r²SCAN+D3(BJ)-ATM run on VZn3 in Fm-3m (remark: doubtful: differences from other cells or methods may come from unequal k-meshes, smearings or other settings) finished: largest spin moment on one atom = 2.280 μB